Relaxed structures from a DFT study of cyclo[C(O)CCHCH2CHCCH2CH2] adsorbed on Pt(111)

They can include metastable forms and reference structures, such as a clean host or a free molecule. Learned potentials proposed many of the starting structures, and made any amorphous part.

A slab (C8H8OPt76), relaxed in rev-vdW-DF2 with the first 38 atoms held:
93
Lattice="12.1874 0 0 -6.0937 10.5546 0 0 0 25" pbc="T T F"
Pt 0 0 6
Pt 4.811 0.555 6
Pt 9.622 1.111 6
Pt 2.245 1.667 6
Pt 7.056 2.222 6
Pt -0.321 2.777 6
Pt 4.49 3.333 6
Pt 9.301 3.889 6
Pt 1.924 4.444 6
Pt 6.735 5 6
Pt -0.641 5.555 6
Pt 4.169 6.111 6
Pt -3.207 6.666 6
Pt 1.604 7.222 6
Pt 6.414 7.777 6
Pt -0.962 8.333 6
Pt 3.849 8.888 6
Pt -3.528 9.444 6
Pt 1.283 9.999 6
Pt 3.207 0.37 8.283
Pt 8.018 0.926 8.283
Pt 0.641 1.481 8.283
Pt 5.452 2.037 8.283
Pt 10.263 2.592 8.283
Pt 2.886 3.148 8.283
Pt 7.697 3.703 8.283
Pt 0.321 4.259 8.283
Pt 5.132 4.814 8.283
Pt -2.245 5.37 8.283
Pt 2.566 5.925 8.283
Pt 7.377 6.481 8.283
Pt 0 7.036 8.283
Pt 4.811 7.592 8.283
Pt -2.566 8.147 8.283
Pt 2.245 8.703 8.283
Pt -5.132 9.258 8.283
Pt -0.321 9.814 8.283
Pt 4.49 10.369 8.283
Pt 6.411 0.707 10.525
Pt 3.864 1.849 10.527
Pt 8.677 2.371 10.522
Pt 1.315 2.965 10.539
Pt 6.115 3.513 10.548
Pt -1.262 4.054 10.524
Pt 0.987 5.732 10.532
Pt -1.589 6.836 10.516
Pt 0.64 8.504 10.532
Pt 1.619 0.174 10.565
Pt 11.256 1.266 10.559
Pt 3.573 4.669 10.587
Pt 8.333 5.16 10.555
Pt 5.798 6.319 10.595
Pt 3.231 7.397 10.557
Pt -4.181 7.962 10.601
Pt 5.468 9.063 10.576
Pt -1.965 9.603 10.59
Pt 2.909 10.14 10.569
Pt 4.831 0.523 12.839
Pt 9.636 1.1 12.832
Pt 2.285 1.677 12.825
Pt 7.088 2.149 12.815
Pt -0.279 2.783 12.831
Pt 4.506 3.277 12.826
Pt 9.365 3.831 12.818
Pt 1.965 4.44 12.843
Pt -0.585 5.522 12.828
Pt -3.084 6.587 12.788
Pt 1.61 7.203 12.824
Pt -0.923 8.304 12.841
Pt 1.287 9.976 12.839
Pt 0.001 0.063 12.894
Pt 6.782 4.883 12.862
Pt 3.826 8.895 12.912
Pt 4.201 6.077 12.958
Pt 6.566 7.744 12.982
Pt -3.465 9.45 13.031
C 5.141 7.091 14.47
C -4.74 8.896 14.531
C 6.44 9.948 14.839
C 4.408 8.33 14.861
O 6.643 5.256 14.957
C 6.195 6.419 15.231
H -3.363 7.424 15.312
H 0.801 0.236 15.389
H 3.465 8.103 15.385
C 5.131 9.513 15.508
H 4.44 10.371 15.514
C -4.181 8.065 15.681
C 6.935 7.142 16.333
H -3.752 8.746 16.44
H 5.329 9.297 16.579
H 7.447 6.386 16.945
H 6.251 7.705 16.978

A slab (C8H8OPt76), relaxed in rev-vdW-DF2 with the first 38 atoms held:
93
Lattice="12.1874 0 0 -6.0937 10.5546 0 0 0 25" pbc="T T F"
Pt 0 0 6
Pt 4.811 0.555 6
Pt 9.622 1.111 6
Pt 2.245 1.667 6
Pt 7.056 2.222 6
Pt -0.321 2.777 6
Pt 4.49 3.333 6
Pt 9.301 3.889 6
Pt 1.924 4.444 6
Pt 6.735 5 6
Pt -0.641 5.555 6
Pt 4.169 6.111 6
Pt -3.207 6.666 6
Pt 1.604 7.222 6
Pt 6.414 7.777 6
Pt -0.962 8.333 6
Pt 3.849 8.888 6
Pt -3.528 9.444 6
Pt 1.283 9.999 6
Pt 3.207 0.37 8.283
Pt 8.018 0.926 8.283
Pt 0.641 1.481 8.283
Pt 5.452 2.037 8.283
Pt 10.263 2.592 8.283
Pt 2.886 3.148 8.283
Pt 7.697 3.703 8.283
Pt 0.321 4.259 8.283
Pt 5.132 4.814 8.283
Pt -2.245 5.37 8.283
Pt 2.566 5.925 8.283
Pt 7.377 6.481 8.283
Pt 0 7.036 8.283
Pt 4.811 7.592 8.283
Pt -2.566 8.147 8.283
Pt 2.245 8.703 8.283
Pt -5.132 9.258 8.283
Pt -0.321 9.814 8.283
Pt 4.49 10.369 8.283
Pt 11.209 1.265 10.531
Pt 8.664 2.407 10.536
Pt 1.292 2.932 10.521
Pt 6.122 3.523 10.542
Pt -1.278 4.057 10.525
Pt 3.545 4.609 10.529
Pt 0.97 5.721 10.52
Pt 5.795 6.288 10.534
Pt 3.216 7.394 10.523
Pt 5.444 9.059 10.534
Pt 1.614 0.147 10.56
Pt 6.422 0.727 10.571
Pt 3.876 1.821 10.56
Pt 8.384 5.227 10.596
Pt -1.583 6.872 10.598
Pt -4.145 7.952 10.57
Pt 0.621 8.511 10.599
Pt -1.914 9.62 10.579
Pt 2.833 10.16 10.589
Pt 9.608 1.069 12.84
Pt 2.242 1.669 12.825
Pt 7.086 2.226 12.827
Pt -0.31 2.729 12.82
Pt 4.52 3.342 12.829
Pt 9.329 3.85 12.839
Pt 1.963 4.396 12.824
Pt 6.783 5.008 12.844
Pt -0.583 5.452 12.799
Pt 4.214 6.083 12.825
Pt 1.688 7.131 12.793
Pt 6.416 7.761 12.821
Pt 3.86 8.86 12.841
Pt 6.072 10.543 12.832
Pt 4.802 0.612 12.905
Pt -3.577 9.484 12.904
Pt -3.152 6.638 13.025
Pt -0.888 8.255 13.005
Pt 1.29 9.946 13.035
C -2.251 7.739 14.511
C 0.004 9.367 14.547
C -3.031 8.967 14.846
C -0.944 10.478 14.843
H 0.306 6.459 15.2
H 5.65 0.743 15.389
H -3.949 8.718 15.404
C -2.243 10.075 15.546
H 1.594 8.39 15.634
H 3.21 0.407 15.665
C -1.643 7.054 15.734
C 0.51 8.552 15.736
C -0.142 7.159 15.937
O -2.373 6.482 16.522
H 0.357 9.156 16.648
H -1.998 9.729 16.576
H 0.09 6.775 16.941
